DFT results

At the HSE06 on r2SCAN geometries level, an O atom (bonded to 2 In and 1 Zn; 3.72 Å from the defect) at an O vacancy holding two H (charge +2; as one H on metal and a hydroxyl; the missing O was bonded to 3 In; nearest metals In at 2.0 Å, In at 2.1 Å, In at 2.3 Å, Zn at 3.1 Å and In at 3.2 Å) in InGaZnO4 with an amorphous structure (remark: such values missed their lab check; a learned potential made the glass) shows an electric quadrupole coupling constant C_Q of the O-17 nucleus of 3.46 MHz.